* low-density amorphous InGaZnO4 (5.24 g/cm³), Zn atom (bonded to 4 O at 1.90 to 2.01 Å), quenched sample no. 3, free of defects: LAK on r²SCAN geometries (remark: such values missed their lab check; a learned potential made the glass) ⁶⁷Zn NMR quadrupolar coupling parameter C_Q -15.0 MHz
* rutile SnO2, substitutional Si impurity at the O site (SiO): r²SCAN Bader charge of the Si atom in charge state +6 3.30 e, Bader charge of the Si atom in charge state +4 3.29 e
* the reaction HCOOH* → HCO* + OH* on Ru(0001) precovered with 1.3 PhEt per nm², 1.59 nm² cell, PhEt: ethylbenzene: harmonic transition-state theory on RPBE//rev-vdW-DF2 (remark: any barrier to entering the layer is left out) log10 of the reactive uptake coefficient at 300 °C, excluding site blocking by the layer -8.6
* ZrO2, polar orthorhombic phase (Pca21), (001) film at -2% in-plane biaxial strain, single-domain switching, cross-plane oxygen motion through Pbcm: r²SCAN+rVV10 mean distance moved by the anions relative to the cations 0.677 Å, anion effective charge Z_eff averaged over its displacement -1.96 e
* the aqueous cleavage of the Si-C bond of Si(CH3)3-CH3 (a cluster model of a low-k organosilicate) by water, 3 further explicit waters, in pure water, dissociative path: PBE0-D3(BJ)/SMD//B3LYP-D4 (remark: this method missed its lab check) ΔGRC relative to isolated reactants (T = 25 °C) 20.7 kJ/mol, Gibbs energy of the first transition state relative to the separated reactants (Si-C breaks and H transfer, 25 °C) 213.5 kJ/mol, free-energy change at 25 °C from the separated reactants to the intermediate with the bond broken and the site left vacant 208.7 kJ/mol, Gibbs free energy change from the separated reactants to the product complex at 25 °C -69.6 kJ/mol
* an isolated pair of neutral Co and Cs atoms, lowest electronic state found, classical scattering by the repulsive part of the potential, by centre-of-mass energy: scalar-relativistic MP2 (remark: not checked against measurements; less sure, as one determinant describes the pair poorly; far from CCSD(T), as second order isn't enough) diffusion cross-section Q⁽¹⁾ at E = 100 eV 4.21 Å², diffusion cross-section Q⁽¹⁾ at E = 300 eV 2.75 Å², diffusion cross-section Q⁽¹⁾ at E = 1000 eV 1.55 Å², diffusion cross-section Q⁽¹⁾ at E = 3000 eV 0.816 Å²
* loss of Cl⁻ from ZrHCl2 on gas-phase electron attachment to leave neutral ZrHCl: r²SCAN-D4//ωB97X-D3(BJ) (remark: not checked against measurements) 0 K thermochemical limit for the reaction 1.75 eV
* BH* dissociation into B* and H* on O-covered Mo(110) (8.0 O atoms nm⁻²), surface cell area 1.12 nm²: harmonic transition-state theory on RPBE//rev-vdW-DF2 (remark: the barrier may be too high, as the path starts above the reactants' lowest state) log10 k_fwd (s⁻¹) at 200 °C 6.5, log10 k_fwd (s⁻¹) at 300 °C 7.6, log10 k_fwd (s⁻¹) at 400 °C 8.4, log10 of the reverse rate constant in s⁻¹ at 300 °C, per site at unit coverages 9.7
* β-Si3N4(0001) with 6.0 OH and 6.0 NH per nm², carrying the product of Ru(dmbd)(CO)3 → Ru(dmbd)(CO)2* + CO, reaction Ru(dmbd)(CO)2* + H2 → Ru(dmbd)(CO)2(H2) (which leaves the surface), 1.50 nm² surface unit cell, gas-phase pressure of 10 Pa: transition-state theory on optB88-vdW//r²SCAN+rVV10 (remark: not checked against measurements; the saddle may be that of another motion; the slab has a lower form) log10(r_net / s⁻¹) per site at 150 °C, competing reactions neglected -0.6, log10(r_net / s⁻¹) per site at 250 °C, competing reactions neglected 0.4, log10(r_net / s⁻¹) per site at 350 °C, competing reactions neglected 1.1, log10(r_net / s⁻¹) per site at 450 °C, competing reactions neglected 1.6
* gaseous Pd(PMe3), name: (trimethylphosphine)palladium: ωB97M-V without VV10//ωB97X-D3(BJ) (remark: not checked against measurements) orientationally averaged static electronic polarizability 15.0 Å^3
* formation of the HfCl2⁺/I⁻ ion pair in electron collisions with free HfCl2I molecules: r²SCAN-D4//ωB97X-D3(BJ) (remark: not checked against measurements) 0 K thermochemical limit for the reaction 8.22 eV
* a-In–Ga–Zn–O with cation ratio In:Ga:Zn = 1:3:6, O atom (bonded to 4 Zn; 3.08 Å from the defect) at an O vacancy holding one H (charge +1; as H on metal; the missing O was bonded to 1 Ga and 3 Zn; nearest metals Zn at 1.8 Å, Zn at 1.9 Å, Zn at 2.3 Å, Ga at 2.8 Å and Zn at 3.3 Å): HSE06 on r²SCAN geometries (remark: such values missed their lab check; a learned potential made the glass; the sign means little, as η is near 1) electric quadrupole coupling constant C_Q of the O-17 nucleus -2.18 MHz
* tantalum nitride TaN in P-62m, interstitial F atom (F_i), most favorable position, F surrounded by 4 Ta and 6 N atoms, with respect to F in gaseous F2: r²SCAN (remark: not checked against measurements) dissolution energy neglecting zero-point vibrations -1.15 eV, solution energy E_sol including zero-point energy -1.09 eV
* a-In–Ga–Zn–O with cation ratio In:Ga:Zn = 2:1:1, O atom (bonded to 3 In and 1 Ga; 3.88 Å from the defect) at an O vacancy (charge +2; the missing O was bonded to 3 In and 1 Zn; nearest metals In at 2.2 Å, In at 2.2 Å, In at 2.4 Å, Zn at 2.9 Å and In at 3.6 Å): LAK on r²SCAN geometries (remark: such values missed their lab check; a learned potential made the glass; includes a lasting rearrangement of the glass) electric quadrupole coupling constant C_Q of the O-17 nucleus 1.66 MHz
* In_Ti in a-TiN, arithmetic mean over sites: PBEsol on r²SCAN geometries (remark: not checked against measurements; a learned potential made the glass; sites were chosen for an easy hop of the host's atom) energy gained on bringing a Ti vacancy from far away to a neighbouring site 0.20 eV
* gaseous [Mo(OH)5]2: ωB97M-V//PBE0-D3(BJ) (remark: a ground state's spin is unsure) broken-symmetry singlet–triplet energy difference, E(BS singlet) − E(triplet) 0.1 kJ/mol
* a-In–Ga–Zn–O with cation ratio In:Ga:Zn = 3:1:2, O atom (bonded to 1 Ga and 3 Zn; 2.72 Å from the defect) at interstitial H (charge -1; as H on metal; nearest metals In at 1.7 Å, Zn at 2.4 Å, Zn at 2.4 Å, Zn at 2.5 Å and In at 2.8 Å): LAK on r²SCAN geometries (remark: such values missed their lab check; a learned potential made the glass; usually not the lowest form at this charge) electric quadrupole coupling constant C_Q of the O-17 nucleus -1.82 MHz
* Ti substituting for W at the (112)[1-10] symmetric tilt grain boundary in C11b WSi2, one solute atom per 0.82 nm²: r²SCAN (remark: not checked against measurements) ΔW_sep per solute atom (Rice-Wang), solute at the most stable site of either fracture surface, negative for embrittlement 0.21 eV, work of separation with solute minus that without, per area (solute at the most stable site of either fracture surface) 0.04 J m-2, energy to transfer the solute from a substitutional site in bulk WSi2 to its most stable site on either fracture surface -0.67 eV
* conversion of aqueous [Cu(H2O)6]²⁺ to [Cu(CHN4)(H2O)4]⁺ with uptake of one CHN4⁻ and loss of 2 H2O, ligand, in any protonation state: tetrazolate: ωB97M-V/C-PCM//B3LYP-D4 with no outer waters (remark: the same calculation in ωB97M-V/SMD missed its lab check) base-10 logarithm of the binding constant K at 25 °C 9.9
* single Si adatom on bare Si(100), with buckled dimers (p(2×2)): HSE06+D3(BJ)//r²SCAN+rVV10 (remark: not checked against measurements; D3's coefficients switch near this geometry) ΔE_ads from the free atom (negative = exothermic) -4.188 eV
* isolated neutral H–N atom pair, different orbitals for different spins, lowest state found: scalar-relativistic r²SCAN twice the total spin projection (2S_z) at 0.6 Å 2, twice the total spin projection (2S_z) at 0.7 Å 2, twice the total spin projection (2S_z) at 0.8 Å 2, twice the total spin projection (2S_z) at 0.9 Å 2
* interstitial Ge in organosilicate glass (SiCOH) with a CH3/Si ratio of 2/3, Fermi energy at midgap: DD-PBE0 on r²SCAN geometries (remark: not checked against measurements; the glass is a bond-switching model; no lower charge was tried) stable charge state q 0.00 e
* reaction Rh(C2H4)2Cp(g) + 18 HCOOH(g) → Rh(s) + 27 CO(g) + 31/2 H2(g) + 9 H2O(g): CCSD(T) with measured sublimation enthalpies enthalpy of reaction at 298 K 14.01 eV
* Y-doped wurtzite AlN with Y on 41.7% of cation sites, cell and ions relaxed to zero stress, one Al28Y20N48 SQS cell, single ferroelectric domain: r²SCAN+rVV10 (remark: not checked against measurements) stiffness tensor element c11 228 GPa, stiffness tensor element c12 124 GPa, stiffness tensor element c13 122 GPa, stiffness tensor element c33 195 GPa, stiffness tensor element c44 70 GPa